First-principles data

BeGe20Si10N40 (Pm), (001) surface by r2SCAN (remark: may be polar) -> surface formation energy 2.1 J m-2
TiFe2Co2Ni (P4/nmm), (001) surface by r2SCAN -> surface formation energy 2.6 J m-2
Hf2Ta4Rh5Ir2Sb7 (C2), (11-1) surface by r2SCAN (remark: may be polar) -> surface formation energy 1.8 J m-2
triclinic Bi2TiO5(010) (P1) by r2SCAN -> surface formation energy 0.7 J m-2
cubic Y2RuAl(211) (Fm-3m) by r2SCAN -> surface formation energy 1.3 J m-2
LaNb3O9 (Pna21), (110) surface by PBEsol (remark: perhaps lowered by a distortion) -> surface formation energy 1.1 J m-2
Zr8Ru2N5 (P4/mmm), (110) surface by r2SCAN -> surface formation energy 1.8 J m-2
hexagonal Zr2TlB3(0001) (P-6m2) by r2SCAN -> surface formation energy 0.4 J m-2